Simulation summary

Calculations on C<sub>15</sub>H<sub>13</sub>IN<sub>2</sub>OS in P-1 with r2SCAN + spin-orbit coupling yield a r2SCAN band gap with spin-orbit coupling of 2.35 eV. Calculations on Ba2CaRh in Immm with r2SCAN+rVV10 yield a volume magnetization μ<sub>0M</sub> of 0.018 T and a spin polarization at E<sub>F</sub> of 10 %. With r2SCAN+U+rVV10, we obtain for FeKCsBr<sub>4</sub> in P-1 a heat of formation of -1.52 eV per atom. Calculations on ordered Sr<sub>0.5</sub>Ca<sub>2.5</sub>P<sub>2</sub> in C2/m with r2SCAN+rVV10 shifted to the HSE06 gap yield a refractive index for 589 nm light polarised at an angle of 15° to the a-axis of 2.99, a refractive index along the b axis at 589 nm of 3.07 and a refractive index n for 589 nm light polarised at 10° to the c axis of 3.11. Calculations on Y3Mg3PtCuZn in P-6 with r²SCAN yield a hyperbolic window width of 0.00 eV and an interband ε<sub>2</sub> averaged over 800–2500 nm of 38. Calculations on MnKP in P4/nmm with r2SCAN+rVV10 yield an electron effective mass of 1.50 m_e. Calculations on Pt<sub>6</sub>RhCo in P4/mmm with r²SCAN yield a DOS at E<sub>F</sub> with SOC of 1.06 per eV per atom and an E<sub>coh</sub> (SOC) of 5.16 eV per atom. Calculations on V<sub>4</sub>P<sub>3</sub> in C2/m with r²SCAN yield a mean Bader atomic volume of vanadium of 9.9 Å³ and a mean Bader atomic volume of phosphorus of 18.0 Å³.